Crystal	Symmetry	Functional	Polycrystalline transverse sound velocity [km/s]	Debye temperature derived from elastic moduli [K]
Si₄GeSn₃	Pmm2	GGA-PBEsol	2.937	331.0
RbKAgSb	Ama2	MACE-MPA-0 (machine-learned potential)	1.244	124.7
Li₃Nb₃FeOs₂Sn₃	Imm2	MACE-MPA-0 (machine-learned potential)	2.750	368.9
ZrTiFeAl₃	R3m	GGA-PBEsol	4.188	553.2